Calculated properties

compound & symmetry & system & theory & E_vac − EF [eV] \\
\hline
V2W5 & C2/m & (001) surface, 6.9 Å film & HSE06 & 3.90 \\